Computed values

Compound & Case & Theory & Remark & Mean effective coordination number of Ce & Mean bond length of Ce [Å] & Mean Bader charge of Ce [e] & Mean change in the bond vectors far from the dopants [Å] \\
\hline
a free-standing (101) film of 6 cation layers cut from tetragonal (P42/nmc) HfO2 & indexed on a 3.6 × 3.6 × 5.2 Å cell, bare, doped with 1 Ce for Hf per 45 Å² cell, dopants in the outermost cation layer & r²SCAN+rVV10 & not checked against measurements; the doped film is only metastable & 6.5 & 2.309 & 2.39 & 0.00 \\